Simulation summary

## a-In-Ga-O (cation ratio In:Ga = 1:1), Ga atom (bonded to 4 O; 2.28 Å from the defect) at interstitial H (charge +1; as a hydroxyl; nearest metals Ga at 2.3 Å, Ga at 2.5 Å, In at 2.7 Å, In at 2.8 Å and Ga at 3.3 Å)
DFT-r2SCAN results
remark: such values missed their lab check; a learned potential made the glass; includes a lasting rearrangement of the glass
quadrupole coupling C_Q of ⁷¹Ga: -19.4 MHz
field-gradient asymmetry η: 0.31

## amorphous mixed oxide of indium, gallium and zinc in the atomic proportions 1:4:1, Ga atom (bonded to 4 O; 3.05 Å from the defect) at interstitial H (charge +1; as a hydroxyl; nearest metals Ga at 2.4 Å, Ga at 2.4 Å, Ga at 2.8 Å, Zn at 3.0 Å and Ga at 3.1 Å)
LAK on r²SCAN geometries results
remark: such values missed their lab check; a learned potential made the glass
quadrupole coupling C_Q of ⁷¹Ga: -11.1 MHz

## a-In-Ga-O (cation ratio In:Ga = 1:2), Ga atom (bonded to 4 O; 2.82 Å from the defect) at interstitial H (charge -1; as H on metal; nearest metals Ga at 1.6 Å, In at 2.5 Å, Ga at 2.7 Å, Ga at 2.8 Å and In at 3.5 Å)
LAK on r²SCAN geometries results
remark: such values missed their lab check; a learned potential made the glass; usually not the lowest form at this charge; includes a lasting rearrangement of the glass
quadrupole coupling C_Q of ⁷¹Ga: -14.6 MHz

## a-In-Ga-O (cation ratio In:Ga = 1:5), Ga atom (bonded to 6 O; 3.95 Å from the defect) at interstitial H (charge -1; as H on metal; nearest metals Ga at 1.5 Å, In at 2.3 Å, Ga at 2.3 Å, Ga at 3.5 Å and Ga at 3.5 Å)
HSE06 on r²SCAN geometries results
remark: such values missed their lab check; a learned potential made the glass; usually not the lowest form at this charge; includes a lasting rearrangement of the glass
quadrupole coupling C_Q of ⁷¹Ga: 8.3 MHz

## amorphous mixed oxide of indium, gallium and zinc in the atomic proportions 4:1:1, Ga atom (bonded to 4 O; 3.96 Å from the defect) at an O vacancy (charge 0; the missing O was bonded to 3 In and 1 Zn; nearest metals In at 1.9 Å, In at 2.2 Å, Zn at 2.5 Å, In at 2.6 Å and Ga at 3.2 Å)
DFT-r2SCAN results
remark: such values missed their lab check; a learned potential made the glass
quadrupole coupling C_Q of ⁷¹Ga: 22.4 MHz
field-gradient asymmetry η: 0.74

## a-Ga-Zn-O (cation ratio Ga:Zn = 1:2), Ga atom (bonded to 4 O; 3.85 Å from the defect) at an O vacancy (charge 0; the missing O was bonded to 2 Ga and 1 Zn; nearest metals Zn at 1.5 Å, Ga at 1.9 Å, Ga at 2.4 Å, Ga at 2.9 Å and Zn at 3.2 Å)
HSE06 on r²SCAN geometries results
remark: such values missed their lab check; a learned potential made the glass; includes a lasting rearrangement of the glass
quadrupole coupling C_Q of ⁷¹Ga: 24.0 MHz

## Ga2O3 in the amorphous state, Ga atom (bonded to 5 O; 3.81 Å from the defect) at an O vacancy (charge 0; the missing O was bonded to 3 Ga; nearest metals Ga at 1.6 Å, Ga at 1.7 Å, Ga at 1.8 Å, Ga at 3.2 Å and Ga at 3.4 Å)
LAK on r²SCAN geometries results
remark: such values missed their lab check; a learned potential made the glass
quadrupole coupling C_Q of ⁷¹Ga: -17.1 MHz

## amorphous mixed oxide of indium, gallium and zinc in the atomic proportions 1:3:2, Ga atom (bonded to 4 O at 1.82 to 1.86 Å) (the 2nd highest in coupling of 3 such), defect-free, melt-quenched sample 8
HSE06 on r²SCAN geometries results
remark: such values missed their lab check; a learned potential made the glass; the sign means little, as η is near 1
quadrupole coupling C_Q of ⁷¹Ga: 13.9 MHz

## amorphous mixed oxide of indium, gallium and zinc in the atomic proportions 1:2:1, Ga atom (bonded to 4 O; 3.05 Å from the defect) at an O vacancy (charge +2; the missing O was bonded to 1 In and 2 Ga; nearest metals Ga at 2.0 Å, In at 2.4 Å, Ga at 3.0 Å, Ga at 3.1 Å and Ga at 3.2 Å)
LAK on r²SCAN geometries results
remark: such values missed their lab check; a learned potential made the glass
quadrupole coupling C_Q of ⁷¹Ga: 20.6 MHz

## a-In-Ga-O (cation ratio In:Ga = 2:1), Ga atom (bonded to 4 O; 3.55 Å from the defect) at an O vacancy holding one H (charge -1; as H on metal; the missing O was bonded to 2 In and 1 Ga; nearest metals Ga at 1.5 Å, In at 2.0 Å, In at 2.6 Å, In at 3.2 Å and Ga at 3.2 Å)
DFT-r2SCAN results
remark: such values missed their lab check; a learned potential made the glass; it may ionize in a larger cell; metals trap two of the electrons, and in HSE06 such forms are almost never as stable as charge +1
quadrupole coupling C_Q of ⁷¹Ga: 16.8 MHz
field-gradient asymmetry η: 0.89

## amorphous mixed oxide of indium, gallium and zinc in the atomic proportions 5:1:6, Ga atom (bonded to 4 O; 2.71 Å from the defect) at interstitial H (charge +1; as a hydroxyl; nearest metals Zn at 2.4 Å, Zn at 2.4 Å, In at 2.6 Å, Ga at 2.7 Å and In at 2.9 Å)
LAK on r²SCAN geometries results
remark: such values missed their lab check; a learned potential made the glass
quadrupole coupling C_Q of ⁷¹Ga: 8.9 MHz

## amorphous Ga-Zn oxide (Ga:Zn = 5:1), Ga atom (bonded to 5 O at 1.85 to 1.99 Å) (the lower in coupling of 2 such), defect-free, quenched sample 6
DFT-r2SCAN results
remark: such values missed their lab check; a learned potential made the glass
quadrupole coupling C_Q of ⁷¹Ga: 7.6 MHz
field-gradient asymmetry η: 0.33

## amorphous mixed oxide of indium, gallium and zinc in the atomic proportions 3:2:1, Ga atom (bonded to 5 O; 2.62 Å from the defect) at an O vacancy (charge +2; the missing O was bonded to 2 In, 1 Ga and 1 Zn; nearest metals In at 2.4 Å, In at 2.5 Å, Ga at 2.6 Å, Zn at 2.9 Å and Zn at 3.0 Å)
DFT-r2SCAN results
remark: such values missed their lab check; a learned potential made the glass
quadrupole coupling C_Q of ⁷¹Ga: -14.5 MHz
field-gradient asymmetry η: 0.44

## amorphous In-Ga-Zn oxide (In:Ga:Zn = 1:1:2), Ga atom (with a share of the trapped electrons; neighbours O at 1.82, 1.87 and 1.91 Å; nearest metal Ga at 2.54 Å; 1.75 Å from the defect) at an O vacancy (charge 0; the missing O was bonded to 2 Ga and 1 Zn; nearest metals Ga at 1.5 Å, Ga at 1.7 Å, Zn at 2.0 Å, Zn at 3.5 Å and Ga at 3.6 Å)
HSE06 on r²SCAN geometries results
remark: such values missed their lab check; a learned potential made the glass; the sign means little, as η is near 1
quadrupole coupling C_Q of ⁷¹Ga: -9.8 MHz
field-gradient asymmetry η: 0.91

## a-Ga-Zn-O (cation ratio Ga:Zn = 2:1), Ga atom (bonded to 4 O; 2.69 Å from the defect) at interstitial H (charge -1; as a hydroxyl; nearest metals Ga at 2.4 Å, Ga at 2.4 Å, Ga at 2.7 Å, Zn at 2.8 Å and Ga at 3.1 Å)
HSE06 on r²SCAN geometries results
remark: such values missed their lab check; a learned potential made the glass; metals trap two of the electrons; includes a lasting rearrangement of the glass
quadrupole coupling C_Q of ⁷¹Ga: 9.7 MHz

## amorphous In-Ga-Zn oxide (In:Ga:Zn = 2:1:2), Ga atom (bonded to 4 O; to 5 O without the defect; 3.29 Å from the defect) at interstitial H (charge -1; as a hydroxyl; nearest metals Zn at 2.3 Å, Zn at 2.4 Å, In at 2.4 Å, Zn at 2.5 Å and Ga at 3.3 Å)
HSE06 on r²SCAN geometries results
remark: such values missed their lab check; a learned potential made the glass; it may ionize in a larger cell; metals trap two of the electrons, and in HSE06 such forms are almost never as stable as charge +1
quadrupole coupling C_Q of ⁷¹Ga: 12.6 MHz